At the r²SCAN + one-dimensional multiphonon theory with HSE06 coupling level, the point defect B_i in baddeleyite-type HfO2 (total magnetic moment 1 μB for q = +2 and 0 μB for q = +1, metastable configuration at q = +1) (remark: one charge is never the lowest (negative U); the host also self-traps holes; such values missed their lab check badly, and real capture can be far faster) shows a hole-capture cross section of the +1 charge state at 300 K, direct multiphonon process of 1.2e-21 cm².